Computed values

Crystal  Space group  Case  Functional  Remark  Result  experiment
cubic Sr2Si  Fm-3m  -1.6% biaxial strain in the (001) plane  CHGNet 0.3.0 (machine-learned potential)  -  energy relative to the unstrained cell 3.249 meV/atom; mean in-plane stress, positive in tension -0.852 GPa  -
VB3  R-3m, rhombohedral  -  vdW-DF3-opt2  -  calculated band gap 0.00 eV  -
Nb3Zn2In  P4/mmm, tetragonal  -  MACE-MPA-0 (machine-learned potential)  -  lowest optical phonon at the zone centre (negative if imaginary) 76.34 cm⁻¹  -
CdSnF6  Fm-3m, cubic  at a pressure of 16 GPa  HSE06  -  calculated band gap 6.10 eV  -
Hf2PdSi2  Immm, orthorhombic  at a pressure of 4.5 GPa  HSE06  -  lowest optical phonon at the zone centre (negative if imaginary) 126.3 cm⁻¹  -
HgTe  P42/mnm, tetragonal  -  HSE06  doubtful: it includes the strain energy of another functional's geometry  formation energy -0.23 eV per atom  HgTe (F-43m): formation enthalpy = -7.6 kcal/mol (298 K)
VZn2Al  P4/mmm, tetragonal  -  PBEsol  -  volume 13.6 Å³ per atom  -
Pb2STe  I-42d  -  DD-r²SCANH  -  calculated band gap 1.30 eV  -